Simulation summary

- AsLa8P3Se4 (space group C2, monoclinic): optPBE-vdW (remark: doubtful: it includes the strain energy of another functional's geometry) ΔH_mix relative to La2AsSe (C2/c) and La2PSe (C2/c) 0.770 meV/atom